Crystal & Symmetry & Theory & E$_{form}$ [eV atom⁻¹] \\
\hline
orthorhombic CeTa$_{2}$O$_{6}$ & Pmma & DFT-PBE & -2.97 \\
monoclinic cyanuric chloride & C2/c & r2SCAN+rVV10 & -0.04 \\